| Compound | System | Method | Remark | Heat of reaction ΔH at 298 K [kJ mol⁻¹] | Gibbs free energy of the products relative to the reactants at 100 °C and 1 bar [kJ mol⁻¹] | Gibbs free energy of the products relative to the reactants at 200 °C and 1 bar [kJ mol⁻¹] | Gibbs free energy of the products relative to the reactants at 300 °C and 1 bar [kJ mol⁻¹] | Gibbs free energy of the products relative to the reactants at 400 °C and 1 bar [kJ mol⁻¹] |
|---|---|---|---|---|---|---|---|---|
| gas-phase reaction RuCp2 + Si(OH)(OSiH3)3 → RuCp(OH) + Si(OSiH3)3(cyclo[CHCHCHCHCH]) | second reactant: a molecular model of a lone silanol; surface modeled: silica | ωB97M-V//ωB97X-D3(BJ) | not checked against measurements | 352.2 | 343.0 | 340.4 | 337.7 | 335.1 |